1. HfZrO<sub>4</sub> (hafnium zirconate) (space group Pc), La-N pair (La<sub>Hf</sub>–N<sub>O</sub>), ordered alloy, lowest-energy configuration for each charge state: HSE06 (remark: not checked against measurements) relaxation volume (charge +2, Fermi level at the valence band top) 17.5 Å³, relaxation volume (charge +2, Fermi level at the conduction band bottom) 21.0 Å³, slope of the formation energy with tensile biaxial strain in the (001) plane (charge +2, Fermi level at the valence band top) -372 meV/%, slope of the formation energy with tensile strain under uniaxial stress along [100] (charge +2, Fermi level at the valence band top) -167 meV/%